the gas-phase abstraction SiH3N(CH3)2 + H → SiH3N(CH2)(CH3) + H2 by PBE0-D3(BJ)//ωB97X-D3(BJ) (remark: the same calculation in ωB97M-V missed its lab check on activation energies) → doublet TS enthalpy relative to isolated reactants (T = 298 K) -0.1 kJ mol⁻¹